DFT results

Within DFT-r2SCAN, orthorhombic Cs$_{5}$F$_{9}$Pa [#36] is found to have a Pa–F nearest-neighbor distance of 2.27 angstrom and a Cs–F nearest-neighbor distance of 2.90 angstrom.

tetragonal Co$_{7}$Fe [#123] was studied in DFT-r2SCAN, where its spontaneous magnetization equals 2.07 T and its P(E$_{F}$) equals -52 %.

Within r²SCAN+U, monoclinic CaO$_{5}$TiV [#15] is found to have a magnitude of the Ti quadrupole coupling constant of 43.3 MHz, a max. NQR freq. (Ti) of 9.26 MHz, an electric field gradient (EFG) V$_{zz}$ at vanadium nuclei of -4.25 ×10²¹ V/m², a η$_{Q}$(V) of 0.62, a magnitude of the V quadrupole coupling constant of 5.34 MHz and a max. NQR freq. (V) of 1.10 MHz.

monoclinic Bi$_{6}$HfO$_{16}$P$_{2}$ [#5] was studied in DFT-r2SCAN, where its average Bader charge of Bi equals 1.99 e, its average Bader charge of Hf equals 2.75 e, its average Bader charge of P equals 3.86 e and its average Bader charge of O equals -1.40 e.

monoclinic As$_{2}$P [#8] was studied in r²SCAN+rVV10, where its effective mass of conduction electrons along a direction inclined 6° to the reciprocal lattice vector a* equals 0.21 mₑ, its effective electron mass in the b direction equals 0.37 mₑ and its m$_{e}$* (6° from [001]) equals 0.85 mₑ.

Within DFT-r2SCAN, orthorhombic Ca$_{2}$SnO$_{4}$ (dicalcium stannate) [#64] is found to have a Sn–O nearest-neighbor distance of 2.04 angstrom and a Ca–O nearest-neighbor distance of 2.21 angstrom.

Within DFT-HSE06, triclinic Ni(NO$_{3}$)$_{2}$·4H$_{2}$O [#2] is found to have a calculated bandgap energy of 5.18 eV.

Within r²SCAN+rVV10, monoclinic As$_{2}$F$_{7}$K [#14] is found to have a ΔH$_{f}$ of -2.50 eV/atom.

Within DFT-r2SCAN, triclinic AcF$_{8}$HgRb$_{2}$ [#2] is found to have an electric field gradient (EFG) V$_{zz}$ at rubidium nuclei of -6.38 ×10²¹ V/m², a η$_{Q}$(Rb) of 0.36, a magnitude of the Rb quadrupole coupling constant of 20.6 MHz, a max. NQR freq. (Rb) of 10.5 MHz, an electric field gradient (EFG) V$_{zz}$ at actinium nuclei of 34.3 ×10²¹ V/m² and a η$_{Q}$(Ac) of 0.44.

Within DFT-r2SCAN, cubic S$_{4}$SiTe$_{4}$V$_{4}$ [#216] is found to have a magnetic moment per atom of 0.00 μB/atom.

Within DFT-r2SCAN, tetragonal PdRuZr$_{6}$ [#139] is found to have a (ρλ)_max (worst transport axis) of 15.8 ×10⁻¹⁶ Ω m².

AsSe2 [C2] was studied in r²SCAN+rVV10 shifted to the HSE06 gap, where its refractive index at 589 nm normal to the ab plane equals 3.31, its refractive index n along [010] at λ = 589 nm equals 4.04 and its refractive index at 589 nm for light polarized along a equals 4.29.

Within DFT-r2SCAN, triclinic Co$_{5}$Ir$_{4}$Rh [#2] is found to have a bulk modulus K of 252 GPa.

Within DFT-r2SCAN, rhombohedral C$_{3}$Sn$_{2}$Zr$_{5}$ [#166] is found to have an electric field gradient (EFG) V$_{zz}$ at tin nuclei of -31.4 ×10²¹ V/m² and a η$_{Q}$(Sn) of 0.00.

Within r²SCAN+rVV10, trigonal ordered Ba$_{0.5}$Sr$_{0.5}$AuSb [#164] is found to have a per-atom electron population of the occupied Ba(5p) states of 6.0, an occupied Ba 5p band centre relative to E$_{F}$ of -14.25 eV, a per-atom electron population of the occupied Au(5d) states of 9.8, an occupied Au 5d band centre relative to E$_{F}$ of -5.16 eV, a per-atom electron population of the occupied Sb(5s) states of 1.7 and an occupied Sb 5s band centre relative to E$_{F}$ of -9.90 eV.

tetragonal Ag$_{2}$Bi$_{4}$LaY [#99] was studied in r²SCAN+rVV10, where its bulk modulus K equals 64 GPa.

orthorhombic CGaTi$_{3}$ [#65] was studied in DFT-r2SCAN, where its per-atom electron population of the occupied C(2p) states equals 3.4 and its occupied C 2p band centre relative to E$_{F}$ equals -3.83 eV.

Within DFT-r2SCAN, Y2Pd6P3 [P-62m] is found to have an average atomic basin volume of yttrium from Bader analysis of 14.8 Å^3, an average atomic basin volume of palladium from Bader analysis of 18.0 Å^3 and an average atomic basin volume of phosphorus from Bader analysis of 16.6 Å^3.

SrCu6Zn6 [Immm] was studied in DFT-r2SCAN, where its ΔH$_{f}$ equals -0.11 eV/atom.

cubic Cl$_{15}$MnTh$_{6}$ [#229] was studied in r²SCAN+rVV10, where its Mn–Th nearest-neighbor distance equals 2.72 angstrom and its Th–Cl nearest-neighbor distance equals 2.79 angstrom.

La5Sn3N [C2/m] was studied in DFT-r2SCAN, where its (ρλ)_max (worst transport axis) equals 211 ×10⁻¹⁶ Ω m².

Within DFT-r2SCAN, monoclinic IrMn$_{3}$Nb$_{2}$ [#12] is found to have a ΔH$_{f}$ of -0.27 eV/atom.

Within DFT-HSE06, orthorhombic K₄BiF [Cmcm, #63] is found to have a calculated bandgap energy of 0.74 eV.

Within r²SCAN+U, tetragonal F$_{6}$LiScV [#102] is found to have an effective mass of electrons of 14.00 mₑ.